{"compound": "elementary step cyclo[C(C)CHCHCHCH]* → cyclo[C(C)CCHCHCH]* + H* on the Rh(111) surface", "method": "r2SCAN+rVV10//rev-vdW-DF2", "remark": "the same calculation in rev-vdW-DF2 missed its lab check; the slab's lower magnetic state isn't used", "activation barrier from the adsorbed reactant [eV]": 1.19}
{"compound": "reaction AlH(N(CH3)2)* → Al(N(CH3)2)* + H* on Al-terminated Al3Ti(110)", "method": "RPBE//rev-vdW-DF2", "activation barrier from the adsorbed reactant [eV]": 0.81}
{"compound": "elementary step Ti(CH₃NCH₂)* → Ti* + CH₃NCH₂* on the N/Ti-terminated TiN(100) slab", "method": "r2SCAN+rVV10//rev-vdW-DF2", "remark": "the same calculation in rev-vdW-DF2 missed its lab check", "activation barrier from the adsorbed reactant [eV]": 1.91}
{"compound": "the reaction SiCH3* → CH3* + Si* on Si-terminated IrSi(011) (axes b < a < c)", "method": "RPBE//rev-vdW-DF2", "activation barrier from the adsorbed reactant [eV]": 1.38}
{"compound": "SiH₃CH₃* dissociation to SiH₂CH₃* + H* on the CoSi(100) surface exposing both Co and Si", "method": "RPBE//rev-vdW-DF2", "remark": "it probably has a faster way to split", "activation barrier from the adsorbed reactant [eV]": 0.22, "energy of the transition state relative to the gas-phase reactant [eV]": -0.30}
{"compound": "surface reaction Al(N(CH₃)₂)3F(ads) → Al(N(CH₃)₂)3(ads) + F(ads) on aluminum-terminated γ-TiAl(110)", "method": "rev-vdW-DF2", "remark": "this method missed its lab check", "activation barrier from the adsorbed reactant [eV]": 0.68}
{"compound": "reaction Al(CH3)3* → Al(CH3)2* + CH3* on Al-terminated RuAl(100) precovered with 1.9 tmm per nm²", "system": "1.07 nm² cell, tmm: trimethylenemethane", "method": "rev-vdW-DF2", "remark": "this method missed its lab check on clean surfaces' barriers", "activation barrier from the adsorbed reactant [eV]": 1.08, "energy of the transition state relative to the gas-phase reactant [eV]": -0.43, "energy of the transition state less that on the clean surface, both relative to the gas [eV]": 0.11}
{"compound": "fragmentation of surface-bound Ni(CH₃C(O)CHC(CH₂)O) into adsorbed atomic nickel and adsorbed CH₃C(O)CHC(CH₂)O on the silicon-terminated NiSi₂(111) facet", "method": "optB88-vdW//rev-vdW-DF2", "remark": "the same calculation in rev-vdW-DF2 missed its lab check; the saddle has no imaginary mode on a rigid slab; the surface itself rearranges; the barrier may be too low, as DFT didn't follow the whole path; an earlier saddle may be higher", "activation barrier from the adsorbed reactant [eV]": 0.90}